With optB88-vdW, we obtain for Co3Ru3WTa (space group P4mm, tetragonal) a volume of 13.2 Å³ per atom. Calculations on CuAl3 (space group C2/m) (-1.2% uniaxial strain along [100]) with MACE-MPA-0 (machine-learned potential) yield a volume of 15.1 Å³ per atom.